Calculated properties

At the HSEsol level, Ga4SiTe4 in I-4 shows a ΔEf of -0.35 eV per atom.
At the Boltzmann equation in r²SCAN, with Po's mass set to 127.6 level, BePo in P63mc (temperature: 300, mass of: Po, mass: 127.6) shows a directionally averaged κL at 300 K from the r2SCAN phonon BTE with one element's mass altered of 73.46 W/m-K, a r2SCAN Boltzmann-transport lattice thermal conductivity κl along the best-conducting direction at 300 K after mass substitution on one element of 73.58 W/m-K, a lattice thermal conductivity along the least conductive direction at 300 K (BTE, r2SCAN, one element's atomic mass modified) of 73.20 W/m-K, a ratio of κph along the most conductive direction to that along the least conductive at 300 K with one element assigned a different mass (Boltzmann transport, r²SCAN meta-GGA) of 1.01, a mean phonon thermal conductivity of the isotopically pure crystal at 300 K from the Boltzmann transport equation in r2SCAN, with the mass of one element altered of 73.46 W/m-K and a mean phonon Γ/ω at 300 K (r2SCAN BTE, atomic mass of one species altered) of 0.33 %.
According to r2SCAN meta-GGA, K2LiVO4 in C2/m has a modulus of elasticity in shear of 15 GPa and an elastic modulus of 41 GPa.
According to r2SCAN meta-GGA, the platinum molybdenum oxide Pt2MoO4 in P2/c has a D_calc of 10.55 g/cc, a decomposition energy ΔEd (compound minus competing phases) of 27 meV per atom, a cohesive energy of 5.35 eV per atom and a N(EF) of 0.15 per eV per atom.
According to r²SCAN+U, the potassium nickel oxide K2NiO3 in Cmcm has a modulus of elasticity in shear of 17 GPa and an elastic modulus of 46 GPa.
At the r2SCAN meta-GGA level, CuGe3Si in R-3m shows a magnetic moment of 0.00 μB per atom.
At the r²SCAN+rVV10 level, LiMgTiWO6 in R3 shows a ΔEf of -2.75 eV per atom.
According to r2SCAN meta-GGA, the titanium niobium hydride Ti2NbH7 in P-3m1 has a magnetic moment of 0.00 μB per atom.